| formula | space group | method | result |
|---|---|---|---|
| LuMoO5H | P-1 | DFT-r2SCAN | crystallographic density Dx 6.17 g cm⁻³; decomposition energy (negative if stable) 8 meV atom⁻¹; cohesive energy per atom 5.87 eV atom⁻¹ |
| CsCl-type LuHg | Pm-3m | DFT-r2SCAN | computed energy band gap 0.00 eV |
| Pb2BaF6 | Pnma | HSEsol | net magnetic moment μ 0.00 Bohr magnetons per atom |
| PaLuAs2 | P4/nmm | DFT-r2SCAN | ΔEf -1.43 eV atom⁻¹ |